DFT results

BEEF-vdW gives AgMg2Sr (Cmcm, No. 63) a formation energy per atom of -0.20 eV per atom.

PET-OMat-S (machine-learned potential) predicts that PbAgLu (P63mc, No. 186) has a wavenumber of the lowest-lying optical phonon at the Brillouin zone centre (negative if imaginary) of 54.27 cm^-1.

r2SCANh+SOC gives LiNbS2 (P-6m2) a theoretical electronic band gap of 0.97 eV.

EAM (force field) predicts that PtPd2W (I4/mmm, No. 139) has a V/N of 15.8 Å^3/atom.